Computed values

* interstitial F at the Σ3 (112)[1-10] symmetric tilt grain boundary in RhAl with the CsCl structure, one solute atom per 0.87 nm²: r2SCAN (remark: not checked against measurements) lowest segregation energy relative to an interstitial site in bulk RhAl (negative = favored) -1.61 eV